Calculated properties

compound, system, theory, remark, "log10 of the surface mass-transport diffusivity δD in cm³/s at 100 °C (along [010], stoichiometric crystal)", "log10 of the surface mass-transport diffusivity δD in cm³/s at 300 °C (along [010], stoichiometric crystal)", "log10 of the surface mass-transport diffusivity δD in cm³/s at 400 °C (along [010], stoichiometric crystal)"
"W adatom on WSi2(101) (C11b, Si termination)", "ideal cut, lowest-energy termination", r2SCAN + transition-state theory with r2SCAN vibrations, this method missed its lab check on pure metals' adatoms; uses lower magnetic states in which it wasn't relaxed; this ideal face wouldn't be stable in equilibrium; may not be converged with the cell's size, -53.6, -38.1, -33.8